Computed values

[r2SCAN meta-GGA] Hf5NbN6 [C2/m], (10-1) surface: E_vac − EF = 2.19 eV
[r2SCAN meta-GGA] Fe8Co2Ga(310) surface [C2/m]: E_vac − EF = 4.06 eV
[r2SCAN meta-GGA] Zr3AsN(131) surface [Cmcm]: E_vac − EF = 3.48 eV
[r2SCAN meta-GGA] dinickel nitride (Ni2N) [P4/mmm], (110) surface plane, no spin: E_vac − EF = 4.72 eV
[r2SCAN meta-GGA] Co24Pt5(100) surface [I-43m]: E_vac − EF = 4.84 eV
[r2SCAN meta-GGA] Ag7Al3 [C2/m], (310) surface: E_vac − EF = 4.52 eV
[r2SCAN meta-GGA] Hf6OsBi2(10-10) surface [P-62m]: E_vac − EF = 3.88 eV
[r2SCAN meta-GGA] η-Fe5Si3(10-11) surface: E_vac − EF = 4.54 eV
[r2SCAN meta-GGA] Zr3O [R-3c], (10-10) surface: E_vac − EF = 3.08 eV
[r2SCAN+rVV10] YTaGe(001) surface [P4/nmm]: E_vac − EF = 2.44 eV
[r2SCAN meta-GGA] La3MgN(211) surface [Pm-3m]: E_vac − EF = 2.53 eV
[r2SCAN meta-GGA] MnPtZn2(012) surface [Pmmn]: E_vac − EF = 4.20 eV
[r2SCAN meta-GGA] L12 CuAu3(110) surface: E_vac − EF = 4.91 eV
[r2SCAN meta-GGA] MgZrBi(111) surface [P4/nmm]: E_vac − EF = 3.80 eV
[r2SCAN meta-GGA] Co3Al2Si(103) surface [P4/mmm]: E_vac − EF = 4.84 eV
[r2SCAN meta-GGA] CuHf6N4 [P-3m1], (01-12) surface: E_vac − EF = 3.46 eV
[r2SCAN meta-GGA] BaPt2SnSb(100) surface [P21/m]: E_vac − EF = 3.76 eV
[r2SCAN meta-GGA] Hf2TiN2(101) surface [C2/m]: E_vac − EF = 2.62 eV
[r2SCAN meta-GGA] LaSc2Si4(110) surface [Immm]: E_vac − EF = 3.79 eV
[DFT (PBEsol)] Zr2CoP(10-1) surface [P21/m], no spin: E_vac − EF = 3.29 eV
[r2SCAN meta-GGA] Mg3Pd7As4(20-1) surface [C2/m]: E_vac − EF = 4.41 eV
[r2SCAN meta-GGA] La2CoIrO6 [P21/c], (100) surface: E_vac − EF = 3.44 eV
[r2SCAN+rVV10] Hf6Cu7Zn16(100) surface [Fm-3m]: E_vac − EF = 4.12 eV
[r2SCAN+rVV10] NaIn(111) surface [Fd-3m]: E_vac − EF = 2.64 eV
[r2SCAN meta-GGA] CaFe4B4 [P42/n], (110) surface: E_vac − EF = 2.70 eV
[r2SCAN meta-GGA] HfBeB [P63/mmc], (11-24) surface: E_vac − EF = 4.09 eV
[r2SCAN meta-GGA] Sc3AlN2(10-10) surface [P63/mmc]: E_vac − EF = 3.09 eV
[r2SCAN meta-GGA] beta1-Mg3In(10-11) surface: E_vac − EF = 3.85 eV
[r2SCAN meta-GGA] YNi6Ge4 [R-3m], (02-21) surface: E_vac − EF = 4.15 eV
[r2SCAN meta-GGA] MgPdZn [Cmcm], (041) surface: E_vac − EF = 3.95 eV
[r2SCAN meta-GGA] AgGaAl2(10-14) surface [R-3m]: E_vac − EF = 4.18 eV
[DFT (PBEsol)] Hf3Ta2Ge3(10-11) surface [P63/mcm]: E_vac − EF = 3.86 eV